DFT results

| compound | symmetry | theory | result |
|---|---|---|---|
| AcI2F | R3m | r2SCAN shifted to the HSE06 gap+SOC | photon energy at which the direct absorption coefficient reaches 1 μm⁻¹ 4.02 eV; calculated energy difference ΔE (absorption onset minus band gap) 0.08 eV; photon energy at which the direct absorption coefficient reaches 10 μm⁻¹ 5.08 eV; direct absorption coefficient at 589 nm 0.00 per μm; theoretical maximum power conversion efficiency of a 0.5 μm thick solar cell from direct absorption 0.0 % |
| SrIr$_2$As$_2$ | P3$_2$21 | r2SCAN shifted to the HSE06 gap | long-wavelength refractive index 5.86; electronic contribution to the dielectric constant 34.3; 589 nm refractive index 4.25; Δn (long-wavelength limit) 0.562; birefringence Δn at 589 nm 1.310; photon energy at which the direct absorption coefficient reaches 1 μm⁻¹ 0.51 eV |